Calculated properties

r²SCAN predicts that Zn(SeCN)$_2$ (zinc(II) selenocyanate) in P2$_1$2$_1$2$_1$, No. 19 has a theoretical density of 2.74 g/cm³, an E$_{hull}$ (compound itself excluded from the hull) of 374 meV per atom and an energy of cohesion of 4.35 eV/atom.
r²SCAN gives Pd$_3$CaSr$_2$P$_3$ in P-62m, No. 189 a theoretical density of 5.42 g/cm³, an E$_{hull}$ (compound itself excluded from the hull) of 12 meV per atom, an energy of cohesion of 4.24 eV/atom and a N(E$_F$) of 0.42 per eV per atom.
As measured, Sn2K2O3 (rhombohedral, R-3m) has a density of 3.98 g/cm³. PBEsol gives Sn$_2$K$_2$O$_3$ in Cm, No. 8 a theoretical density of 4.08 g/cm³.
r²SCAN gives TcNb$_3$Cs$_2$O$_{12}$ in R3m, No. 160 a theoretical density of 4.80 g/cm³, an E$_{hull}$ (compound itself excluded from the hull) of 45 meV per atom and an energy of cohesion of 5.87 eV/atom.
r²SCAN predicts that CsNb2HO5 in Pna21 has a theoretical density of 4.64 g/cm³, an E$_{hull}$ (compound itself excluded from the hull) of 32 meV per atom and an energy of cohesion of 5.78 eV/atom.
r2SCAN+rVV10 gives NaKHF in R3m, No. 160 a theoretical density of 2.12 g/cm³, an E$_{hull}$ (compound itself excluded from the hull) of 48 meV per atom and an energy of cohesion of 2.92 eV/atom.
r2SCAN+rVV10 gives Cs2Sn(OH)6 in R-3 a theoretical density of 4.30 g/cm³, an E$_{hull}$ (compound itself excluded from the hull) of -3 meV per atom and an energy of cohesion of 3.88 eV/atom.
As measured, Na3NbO4 (cubic) has a density of 3.83 g/cm³. r²SCAN predicts that Na$_3$NbO$_4$ (trisodium niobate) in I-42m, No. 121 has a theoretical density of 2.96 g/cm³, an E$_{hull}$ (compound itself excluded from the hull) of 69 meV per atom and an energy of cohesion of 5.00 eV/atom.
Experiment gives Rb (Im-3m) a density of 1.53 g/cm³ (at STP) and a cohesive energy of 80.9 kJ/mol (atomization energy). r²SCAN gives Rb in P63/mmc a theoretical density of 1.49 g/cm³, an energy of cohesion of 0.75 eV/atom and a N(E$_F$) of 0.874 per eV per atom.
r2SCAN+U predicts that LaFe3O6 in C2/m has a theoretical density of 5.00 g/cm³ and an E$_{hull}$ (compound itself excluded from the hull) of 128 meV per atom.
r²SCAN gives C15 Fe$_2$Hf in Fd-3m, No. 227 a theoretical density of 11.09 g/cm³, an E$_{hull}$ (compound itself excluded from the hull) of -119 meV per atom, an energy of cohesion of 5.49 eV/atom and a N(E$_F$) of 0.47 per eV per atom.
r²SCAN predicts that Pd2HgCd in I4/mmm has a theoretical density of 12.71 g/cm³, an energy of cohesion of 2.79 eV/atom and a N(E$_F$) of 0.235 per eV per atom.
In experiments on AgO (P21/c), the density is 7.44 g/cm³ (298 K). r²SCAN gives zinc-blende silver monoxide a theoretical density of 6.54 g/cm³, an E$_{hull}$ (compound itself excluded from the hull) of 357 meV per atom, an energy of cohesion of 2.65 eV/atom and a N(E$_F$) of 0.86 per eV per atom.
PBEsol gives FrUTaO6 in P21/m a theoretical density of 7.82 g/cm³.
r²SCAN predicts that AcHO in P4/nmm, No. 129 has a theoretical density of 7.43 g/cm³, an E$_{hull}$ (compound itself excluded from the hull) of -61 meV per atom and an energy of cohesion of 5.26 eV/atom.
r²SCAN gives ZrFeS in F-43m, No. 216 a theoretical density of 6.64 g/cm³, an E$_{hull}$ (compound itself excluded from the hull) of 729 meV per atom and an energy of cohesion of 4.95 eV/atom.